Simulation summary

Within DFT (r2SCAN), beta-sodium manganese(III) oxide (element: Na) is found to have an energy above hull after full Na removal of 175 meV atom⁻¹.
perovskite sodium nickel trifluoride (element: Na) was studied in DFT (r2SCAN), where its energy above hull after full Na removal equals 17 meV atom⁻¹.
rhombohedral As1 Mn2 Na1 O6 in R3, no. 146 (element: Na) was studied in DFT (r2SCAN), where its energy above hull after full Na removal equals 78 meV atom⁻¹.
triclinic As1 Mn1 Na1 O7 P1 in P1, no. 1 (element: Na) was studied in r2SCAN+U, where its energy above hull after full Na removal equals 27 meV atom⁻¹.
NaFeGeF7 in Imma (element: Na) was studied in DFT (r2SCAN), where its energy above hull after full Na removal equals -3 meV atom⁻¹.
Within r2SCAN+U, monoclinic Co1 Na2 O8 P2 Sr1 in P2₁/c, no. 14 (element: Na) is found to have an energy above hull after full Na removal of 104 meV atom⁻¹.
Within DFT (r2SCAN), tetragonal F6 Fe1 Ga1 Na1 in P4₂nm, no. 102 (element: Na) is found to have an energy above hull after full Na removal of 45 meV atom⁻¹.
Within r2SCAN+U, Na2BaMn(PO4)2 in P-3m1 is found to have an energy above hull after full Na removal of -41 meV atom⁻¹.
Within r2SCAN+U, monoclinic As2 Mn2 Na2 O9 in Cm, no. 8 (element: Na) is found to have an energy above hull after full Na removal of 164 meV atom⁻¹.